monoclinic RbLiSO4 (P21/c, no. 14), conduction-band electrons
functional: r2SCAN with spin–orbit coupling
S at carrier concentration 1e+18 cm⁻³ and T = 300 K: -422 uV/K
S at carrier concentration 1e+19 cm⁻³ and T = 300 K: -230 uV/K
S at carrier concentration 1e+20 cm⁻³ and T = 300 K: -77 uV/K